First-principles data

We ran r²SCAN with HSE06 band edges on a phosphorus interstitial defect in alpha-Al2O3 in R-3c (remark: a lower state may be missing; an unsure finite-size correction; the host's gap may be too narrow) and found that its transition level above valence band (+5/+4) is 1.59 eV. When the reactant complex of the gas-phase abstraction Nb(CH3)3Cl2 + CH3 → Nb(CH2)(CH3)2Cl2 + CH4 (doublet) is calculated with PBE0-D3(BJ)//ωB97X-D3(BJ) (remark: not checked against measurements), the enthalpy at 298 K relative to the separated reactants is -3.7 kJ/mol. When the O PKA in HfO2 (monoclinic baddeleyite structure, axes a < b < c, β = 99°, bonded to 4 Hf, 192-atom cell at 0 K, kicked about 3° off [100], 61° from pointing at a bonded neighbour, on a line that passes 1.1 Å from the O atom 2.8 Å ahead, one trajectory after a recoil of 42.8 eV) is calculated with HSE06 on r²SCAN geometries (remark: not checked against measurements), the energy stored in the relaxed damage is 5.73 eV. When fluorine substituting for oxygen in amorphous indium gallium zinc oxide (In:Ga:Zn = 2:3:1) is calculated with HISS (remark: a learned potential made the glass; not checked against measurements; a lower hop is often missed; one hop doesn't show how mobile it is), the standard deviation over sites of the lowest single-hop barrier (charge +1, F moves to another place) is 0.61 eV.